Calculated properties

- ZnPd2Zr in I4/mmm: MACE-MPA-0 (machine-learned potential) stiffness matrix element C44 70.51 GPa, Poisson's ratio (Voigt–Reuss–Hill average) 0.360
- Hf4AsGeN2 in P-6m2: MACE-MPA-0 (machine-learned potential) stiffness matrix element C44 97.69 GPa, Poisson's ratio (Voigt–Reuss–Hill average) 0.318, polycrystalline P-wave velocity 4.486 km/s, isotropic aggregate VS 2.319 km/s, θD from the mean sound velocity 311.1 K
- MoTa5 in P-3m1: SevenNet-0 (machine-learned potential) stiffness matrix element C44 21.37 GPa, Poisson's ratio (Voigt–Reuss–Hill average) 0.455, polycrystalline P-wave velocity 3.835 km/s, isotropic aggregate VS 1.098 km/s, θD from the mean sound velocity 142.8 K
- AcSBr in P4/nmm: PET-MAD-S 1.6 (machine-learned potential) stiffness matrix element C44 9.95 GPa, Poisson's ratio (Voigt–Reuss–Hill average) 0.356, polycrystalline P-wave velocity 3.545 km/s, isotropic aggregate VS 1.676 km/s, θD from the mean sound velocity 177.9 K
- Cu2BaSi in P63/mmc: PET-MAD-S 1.6 (machine-learned potential) stiffness matrix element C44 14.40 GPa, Poisson's ratio (Voigt–Reuss–Hill average) 0.304
- ordered Cd0.8Hg0.2Te in R3m: PET-MAD-S 1.6+D3(BJ) (machine-learned potential) stiffness matrix element C44 9.15 GPa, Poisson's ratio (Voigt–Reuss–Hill average) 0.379, polycrystalline P-wave velocity 2.963 km/s, isotropic aggregate VS 1.309 km/s, θD from the mean sound velocity 135.0 K
- LiAu3La4 in P4/mmm: PET-OMat-S (machine-learned potential) stiffness matrix element C44 14.64 GPa, Poisson's ratio (Voigt–Reuss–Hill average) 0.338, polycrystalline P-wave velocity 2.745 km/s, isotropic aggregate VS 1.357 km/s, θD from the mean sound velocity 149.6 K
- Au2Mg2Ca in I4/mmm: PET-MAD-S 1.6 (machine-learned potential) stiffness matrix element C44 16.39 GPa, Poisson's ratio (Voigt–Reuss–Hill average) 0.369, polycrystalline P-wave velocity 3.450 km/s, isotropic aggregate VS 1.574 km/s, θD from the mean sound velocity 187.5 K